Computed values

When w-AlN with 33.3% Sc on the cation sublattice, ordered as complete columns parallel to c (no applied stress or strain, modeled with an Al₃₂Sc₁₆N₄₈ cell) is calculated with HSE06, the piezoelectrically stiffened longitudinal sound velocity along the c axis is 9.06 km/s. When the reaction MoO2Cl2 → MoO2Cl* + Cl* (dissociative adsorption) on uncovered monoclinic ZrO₂(1̄11) (surface supercell of 1.33 nm²) is calculated with r2SCAN+rVV10 (remark: this method missed its lab check on barriers; no saddle was found; the barrier from the intact adsorbed state is unknown), the Ea from the start of the path is 0.00 eV. When the reaction Ru(EtCp)2 → Ru(EtCp)* + EtCp* (Ru(EtCp)2 = bis(ethylcyclopentadienyl)ruthenium) at a full inhibitor layer of acetic acid (bound by AcOH → C2H3O2* + ½ H2; 7.4 per nm²), less one molecule per cell, on bare W(110) (1.48 nm² cell) is calculated with optB88-vdW//r2SCAN+rVV10 (remark: not checked against measurements; from a constrained structure, not a true saddle; the inhibitors move aside, over an unknown barrier), the TS energy relative to separated reactants is 9.00 eV, the ΔE‡ (from the adsorbed state) is 9.54 eV and the transition-state energy difference between the inhibited and uninhibited surfaces (inhibited − uninhibited, each at its best site) is 11.76 eV. When a single N_Ir defect on a site 4.6 Å under the stepped (211) surface of Ir (nitrogen relaxes away from the ideal site) is calculated with r2SCAN+rVV10 on rescaled rev-vdW-DF2 geometries (remark: the same calculation in rev-vdW-DF2 missed its lab check on pure metals), the E_form(N_Ir) with respect to NH₃(g) − 3/2 H₂(g) and solid Ir is 4.73 eV.